According to DFT (r2SCAN), BaZr4Si2 (Pbcm, No. 57) (remark: the magnetic order is undecided) has a magnetic moment of 0.1 Bohr magnetons per atom.
According to DFT (r2SCAN), MgSe (I4/mcm, No. 140) has a magnetic moment of 0.0 Bohr magnetons per atom.